DFT results

HfRuGa5 in P4/mmm, tetragonal, Sc substitutional on Hf (Sc(Hf)), 1 in every 4 substituted by OFR2 -> near-Fermi-level density of states (DOS, window half-width ≈ 0.4 eV) 0.346 states/eV per atom
Nb2MoRu in P4/mmm by LDA -> near-Fermi-level density of states (DOS, window half-width ≈ 0.4 eV) 0.591 states/eV per atom
CaRuPd2Ga4 in R-3m, rhombohedral, neutral antisite Ga on the Pd sublattice (Ga(Pd)), simulation box of 32 atoms by rev-vdW-DF2 -> near-Fermi-level density of states (DOS, window half-width ≈ 0.4 eV) 0.371 states/eV per atom
La6Sn3O2 in I4/mmm, tetragonal by PBEsol -> near-Fermi-level density of states (DOS, window half-width ≈ 0.4 eV) 0.574 states/eV per atom, G_VRH 30.33 GPa, aggregate Young's modulus Y (VRH) 78.52 GPa, single-crystal elastic constant C11 98.64 GPa, single-crystal elastic constant C12 51.41 GPa, single-crystal elastic constant C13 38.81 GPa
Ba2AgAuSb2 in P-6m2, neutral Ag-on-Ba antisite, 24-atom cell by OFR2 -> near-Fermi-level density of states (DOS, window half-width ≈ 0.4 eV) 0.184 states/eV per atom
Ba2TiMoO6 in I4/mmm, tetragonal, N substitutional on O (N(O)), 1 in every 18 substituted by optB88-vdW -> near-Fermi-level density of states (DOS, window half-width ≈ 0.4 eV) 0.316 states/eV per atom
CaPtPdAl2 in P4/nmm, tetragonal by HSEsol -> near-Fermi-level density of states (DOS, window half-width ≈ 0.4 eV) 0.382 states/eV per atom
CuCo2Ge2 in P2/c, monoclinic, Ni substitutional on Co (Ni(Co)) (11-fold site), 1 in every 12 substituted by r2SCAN -> near-Fermi-level density of states (DOS, window half-width ≈ 0.4 eV) 0.454 states/eV per atom, electron spin polarization in an energy window around E_F -6.00 %, net magnetic moment of the simulation cell (spin only) 5.081 Bohr magnetons, max. atomic spin moment m_s 0.813 Bohr magnetons
Nb7Fe6 in R-3m, rhombohedral by PBEsol -> near-Fermi-level density of states (DOS, window half-width ≈ 0.4 eV) 1.155 states/eV per atom, electron spin polarization in an energy window around E_F -13.35 %, G_VRH 73.39 GPa, aggregate Young's modulus Y (VRH) 197.2 GPa, single-crystal elastic constant C11 348.7 GPa, single-crystal elastic constant C12 170.4 GPa
Mg2Rh2Al in P4/mbm, tetragonal, neutral Mg vacancy (V(Mg)), simulation box of 40 atoms by HISS -> near-Fermi-level density of states (DOS, window half-width ≈ 0.4 eV) 0.145 states/eV per atom
Mg8Pd2Sn3 in Cmmm, orthorhombic, neutral Mg vacancy (V(Mg)) (9-fold site), simulation box of 26 atoms by HSE06 -> near-Fermi-level density of states (DOS, window half-width ≈ 0.4 eV) 0.299 states/eV per atom
Ti8C4O3 in C2/m, monoclinic by N12 -> near-Fermi-level density of states (DOS, window half-width ≈ 0.4 eV) 0.442 states/eV per atom